First-principles data

Within GGA-PBEsol, anatase TiO2 ((101) film at 0% biaxial strain, space group I41/amd, the ideal anatase cell's axes) (remark: the same calculation in PBEsol on the r2SCAN+rVV10 structure missed its lab check) is found to have an optical relative permittivity parallel to a of 6.86, a clamped-ion permittivity along the b axis of 6.86 and a clamped-ion dielectric constant in the c direction of 6.28.

Within r²SCAN+rVV10, the reaction H2 → H* + H* on pristine NiSi(010) in the Pnma setting, where b is the smallest lattice parameter (slab cell with a surface area of 1.13 nm²) (remark: this method missed its lab check on barriers; the slab has a lower form) is found to have an activation energy E_a referenced to the adsorbed state of 0.45 eV and a ΔE‡ relative to the separated reactants of 0.12 eV.

titanium(III) nitride (Fm-3m) (under (110)[001] shear, all other stress components relaxed) was studied in RPBE, where its shear force per unit deformed area at 21% shear strain equals 34.7 GPa, its shear force per unit deformed area at 24.5% shear strain equals 40.5 GPa and its shear force per unit deformed area at 28% shear strain equals 45.9 GPa.

Within HSE06 at r²SCAN's lattice, a complex of a hydrogen interstitial defect and a substitutional beryllium impurity in cubic diamond (carbon) (charge -1, Cs symmetry, local vibrational mode: the highest of 3) is found to have a harmonic frequency ω of 2866 cm⁻¹.